Calculated properties

| compound | case | functional | remark | BE(Ni 2p3/2) relative to the Fermi edge with single-line experimental calibration [eV] |
|---|---|---|---|---|
| clean NiSi(010) surface (indexed in Pnma with b as the shortest axis) | surface Ni atom (bonded to 4 Si, and to N and Ta of the adsorbate; 0.4 Å above the adsorbate-free surface's top heavy atom) beside reacted Ta(NMe2)5 (split into C8H24N4Ta (on Ni and Si) and C2H6N (on Ni and Si)), areal coverage of 0.44 per square nanometer | r2SCAN ΔSCF on r2SCAN+rVV10 geometries | its lab check passed, but had no case like this; the thin slab distorts; the surface is metastable, as it has a lower form; its calibration, in a metal, may not carry over; other products may be lower | 853.18 |
| bare Ni(111) | surface Ni atom (bonded to 9 Ni, and to Zn of the adsorbate; level with the adsorbate-free surface's top heavy atom; one of 3 alike) beside the adsorbed product of the step ZnEt2 → ZnEt* + Et*, coverage 1.20 per nm² | RPBE ΔSCF on r2SCAN+rVV10 geometries | its lab check passed, but had no case like this; its calibration, in a metal, may not carry over; the product may have lower forms; about the mean of a spin-split line | 851.90 |